DFT results

- the aqueous equilibrium [Au(OH)3(H2O)] ⇌ [Au(OH)4]⁻ + H⁺: ωB97M-V/SMD//B3LYP-D4 with no outer waters and a literature proton hydration energy (remark: this method missed its lab check; the method's mean absolute error on like measurements is 4.1 log units) pK_a at 25 °C 1.4, standard reaction free energy ΔG° at 25 °C 8.3 kJ mol⁻¹
- Σ17 (334)[1-10] symmetric tilt grain boundary in bcc Mo: r2SCAN + Landauer transport (remark: this method missed its lab check; may not be converged) areal resistance 0.741 fΩ m², average electron reflection coefficient 47.3 %, area-normalised Landauer conductance, G/A 0.6377 ×10¹⁵ S/m²
- Si(NH2) + H channel of gas-phase SiH(NH2) dissociation: B2GP-PLYP-D3(BJ)//ωB97X-D3(BJ) (remark: not checked against measurements) bond dissociation energy at 0 K 3.11 eV
- Al(CH3CH(CH2)CH3)3 adsorbed on Al-terminated θ-CuAl2(001) precovered with 2.7 CH3CH(CH2)CH3 per nm², simulation cell of 1.83 nm² in the surface plane: rev-vdW-DF2 (remark: the layer rearranges into a higher form than its reference, and a lower one may exist; it may split as it lands; the search may have missed a lower arrangement of the layer) minimum Al(ads)-Al(surf) bond distance 2.77 Å, nearest-neighbour C_ads–Al_surf distance 2.46 Å, longest Al-C bond length in the adsorbate 2.09 Å, length of the longest C-C bond within the adsorbed species 1.55 Å
- NbAs (space group I41md), free-standing 1.21 nm thick (100) film, 7 atomic layers, 300 K, current along [001]: PBEsol on rescaled r2SCAN geometries (remark: not checked against measurements; functionals differ widely on its moments) width-normalised Sharvin conductance GSh/W 2.21 G₀/nm, specific ballistic conductance Gb/A 0.142 ×10¹⁵ S/m², bulk-normalized ballistic conductance per area 6.41, electrical conductivity normalized to the bulk value for the same constant relaxation time 3.83
- gaseous ZrH2: ωB97M-V//PBE0-D3(BJ) (remark: a ground state's spin is unsure) spin-state splitting EBS-singlet − E_triplet 9.2 kJ mol⁻¹
- gaseous Fe(NO)2, name: dinitrosyliron: r2SCAN-D4//ωB97X-D3(BJ) (remark: not checked against measurements) AIE 7.47 eV, VEA 1.66 eV
- one Zn atom on free-standing graphene with a divacancy rebuilt as three pentagons and three heptagons, at the transition state for passing through: r2SCAN+rVV10 out-of-plane distance from the centre plane of the sheet 0.25 Å, Bader charge of Zn 0.97 e, Zn magnetic moment (Hirshfeld) 0.00 μB, total magnetic moment 0 μB, nearest-neighbour Zn–C distance 1.88 Å, deformation energy of the sheet 8.13 eV
- electron-impact fragmentation of IrF(CO)3 gas into the anion IrF(CO)2⁻ and the cation CO⁺: PBE0-D3(BJ)//ωB97X-D3(BJ) (remark: not checked against measurements) Eth (thermochemical, 0 K) 13.61 eV
- amorphous In-Ga-Zn-O (In:Ga:Zn = 2:1:1), O atom (neighbours Zn at 1.97 Å (which has 4 O), In at 2.13 Å (5 O), In at 2.19 Å (5 O), In at 2.22 Å (5 O)), defect-free, melt-quenched sample 1, broadened by 1 eV, energy scale aligned to the experimental peak of ZnO: r2SCAN with a full core hole (remark: such values missed their lab check; a learned potential made the glass) oxygen K-edge XAS onset (0.25 Mb cross-section threshold) 532.14 eV, intensity-weighted mean energy of the O K-edge absorption (528–548 eV) 538.07 eV, O K-edge XAS peak position (1st of 2 peaks) 533.8 eV, O K-edge NEXAFS peak energy (2nd peak out of 2) 538.1 eV
- gaseous SnF4(SMe2), name: (dimethyl sulfide)tetrafluorotin: ωB97M-V without VV10//ωB97X-D3(BJ) dipole moment 7.09 D
- the gas-phase reaction MnCp(CO)2(NCMe) → MnCp(CO)2 + MeCN, NCMe: acetonitrile: CCSD(T)//PBE0-D3(BJ) (remark: a ground state's spin is unsure) bond dissociation enthalpy at 298 K 141.6 kJ mol⁻¹